Calculated properties

crystal & space group & case & method & remark & result \\
\hline
tetragonal Sn3SeTe2 & I4/mmm & +1.5% strain applied along the [001] axis & DFT (r2SCAN) & - & ΔE vs. the undeformed cell 2.466 meV atom⁻¹; uniaxial stress (+ tensile, − compressive) 1.693 GPa \\
cubic SrVO3 & - & +0.5% strain applied along the [110] axis & CHGNet 0.3.0 (machine-learned potential) & - & ΔE vs. the undeformed cell 0.108 meV atom⁻¹; uniaxial stress (+ tensile, − compressive) 0.650 GPa \\
Sn5S2SeTe2 & R-3m & +1.6% biaxial strain in the (0001) plane & DFT-PBEsol & - & ΔE vs. the undeformed cell 3.207 meV atom⁻¹; mean in-plane stress σ_∥ (positive = tensile) 1.195 GPa \\
spinel ZnGa2O4 & Fd-3m & +0.5% biaxial strain in the (001) plane & DFT (r2SCAN) & - & ΔE vs. the undeformed cell 0.363 meV atom⁻¹; mean in-plane stress σ_∥ (positive = tensile) 1.222 GPa \\
tetragonal Ti2ZnGa & P4/mmm & +1.2% (001) biaxial strain & PET-OMat-S (machine-learned potential) & - & ΔE vs. the undeformed cell 0.760 meV atom⁻¹; mean in-plane stress σ_∥ (positive = tensile) 0.745 GPa \\
rock-salt TiC & Fm-3m & +1% uniaxial strain along [110], other dimensions held & GFN1-xTB (tight binding) & - & ΔE vs. the undeformed cell 1.470 meV atom⁻¹; uniaxial stress (+ tensile, − compressive) 4.413 GPa \\
monoclinic Ca2ZnNSb & P2_1/m & +1% (100) biaxial strain & DFT-PBEsol & - & ΔE vs. the undeformed cell 1.319 meV atom⁻¹; mean in-plane stress σ_∥ (positive = tensile) 1.041 GPa \\
trigonal Pb3SSe2 & P-3m1 & +1.5% (0001) biaxial strain & DFT-PBEsol & - & ΔE vs. the undeformed cell 2.746 meV atom⁻¹; mean in-plane stress σ_∥ (positive = tensile) 1.113 GPa \\
A15 V3Pt & Pm-3n & -3% strain applied along the [111] axis & MACE-MPA-0 (machine-learned potential) & - & ΔE vs. the undeformed cell 8.623 meV atom⁻¹; uniaxial stress (+ tensile, − compressive) -6.561 GPa \\
mawsonite Cu6Fe2SnS8 & - & +3% (001) biaxial strain & PET-OMat-S (machine-learned potential) & not the ground state & ΔE vs. the undeformed cell 9.220 meV atom⁻¹; mean in-plane stress σ_∥ (positive = tensile) 2.809 GPa \\
monoclinic In8Al2P8BiSb & Pm & -1% (010) biaxial strain & DFT-PBEsol & - & ΔE vs. the undeformed cell 1.364 meV atom⁻¹; mean in-plane stress σ_∥ (positive = tensile) -0.929 GPa \\
orthorhombic ordered Sn0.5Ge0.5 & Amm2 & -1.5% strain applied along the [100] axis & GFN1-xTB (tight binding) & - & ΔE vs. the undeformed cell 1.660 meV atom⁻¹; uniaxial stress (+ tensile, − compressive) -1.653 GPa \\
rhombohedral YIn5AlN7 & R3m & +1% (0001) biaxial strain & PET-OMAD-S (machine-learned potential) & - & ΔE vs. the undeformed cell 2.838 meV atom⁻¹; mean in-plane stress σ_∥ (positive = tensile) 3.666 GPa \\
Ti3Al & P63/mmc & -0.5% biaxial strain in the (11-20) plane & r2SCAN+D3(BJ)-ATM & - & ΔE vs. the undeformed cell 0.533 meV atom⁻¹; mean in-plane stress σ_∥ (positive = tensile) -1.116 GPa \\
monoclinic SnGe2SSe5 & Cm & under biaxial strain of +2.4% in the (001) plane, other dimensions fixed & rev-vdW-DF2 & - & ΔE vs. the undeformed cell 11.50 meV atom⁻¹; mean in-plane stress σ_∥ (positive = tensile) 3.141 GPa \\
C7H6ClN3O4S2 & P1 & +0.5% biaxial strain in the (001) plane & rVV10 & - & ΔE vs. the undeformed cell -0.002 meV atom⁻¹; mean in-plane stress σ_∥ (positive = tensile) 0.155 GPa \\
cubic Rh & Fm-3m & +1.2% strain applied along the [111] axis & PET-MAD-S 1.6 (machine-learned potential) & - & ΔE vs. the undeformed cell 2.451 meV atom⁻¹; uniaxial stress (+ tensile, − compressive) 4.727 GPa \\
Ca3Ga2O6 & I4/mmm & +2% uniaxial strain along [100], other dimensions held & SCAN & - & ΔE vs. the undeformed cell 2.483 meV atom⁻¹; uniaxial stress (+ tensile, − compressive) 3.910 GPa \\
rhombohedral Ga2Al2B3As7 & R3m & under biaxial strain of +3% in the (0001) plane, other dimensions fixed & DFT-PBEsol & - & ΔE vs. the undeformed cell 20.06 meV atom⁻¹; mean in-plane stress σ_∥ (positive = tensile) 5.367 GPa \\
Mn2SiGe & P21 & -0.8% biaxial strain in the (001) plane & DFT (r2SCAN) & doubtful & ΔE vs. the undeformed cell 1.665 meV atom⁻¹; mean in-plane stress σ_∥ (positive = tensile) -2.601 GPa \\
tetragonal YAlO2S & P4mm & -1.2% (001) biaxial strain & DFT (LDA) & - & ΔE vs. the undeformed cell 4.385 meV atom⁻¹; mean in-plane stress σ_∥ (positive = tensile) -4.174 GPa \\
Co4Pd & I4/mmm & +1.5% biaxial strain in the (100) plane, other dimensions held & MEAM (force field) & - & ΔE vs. the undeformed cell 8.053 meV atom⁻¹; mean in-plane stress σ_∥ (positive = tensile) 6.978 GPa \\
Ba2RhPdSn4 & Amm2 & +3% biaxial strain in the (100) plane & DFT-PBEsol & - & ΔE vs. the undeformed cell 10.05 meV atom⁻¹; mean in-plane stress σ_∥ (positive = tensile) 2.061 GPa \\
orthorhombic Ca3YNP2 & Immm & -1.5% strain applied along the [001] axis & PET-OMat-S+D3(BJ) (machine-learned potential) & - & ΔE vs. the undeformed cell 2.204 meV atom⁻¹; uniaxial stress (+ tensile, − compressive) -2.187 GPa \\